First-principles data

DFT-PBEsol run on SrNiCu2(11-20) surface (space group R3m), thickness t = 4.1 Å finished: surface energy = 1.22 J/m²
DFT-PBEsol run on MgYAl4(100) surface (space group Immm), thickness t = 11.2 Å finished: surface energy = 1.20 J/m²
DFT-PBEsol run on La5Ga4Al(101) surface (space group P4/mmm), thickness t = 10.9 Å finished: surface energy = 1.18 J/m²
hybrid DFT (HSE06) run on ferroelectric orthorhombic ZrO2(110) surface, thickness t = 3.6 Å finished: surface energy = 1.10 J/m² [measured: ZrO2 (amorphous): mean surface energy 0.5 J/m² (surface in air, drop solution calorimetry)]
DFT (r2SCAN) run on HgZn2S2Te (space group Imm2), (100) surface, 8.0 Å film finished: surface energy = 0.26 J/m²
DFT (r2SCAN) run on CoNi(10-11) surface (space group P-3m1), thickness t = 8.2 Å finished: surface energy = 2.89 J/m²
MACE-MPA-0 (machine-learned potential) run on GaO(010) surface (space group Immm), thickness t = 9.9 Å finished: surface energy = 0.52 J/m²
EAM (force field) run on Pd4Au3 (space group Immm), (001) surface, 9.9 Å film finished: surface energy = 1.56 J/m²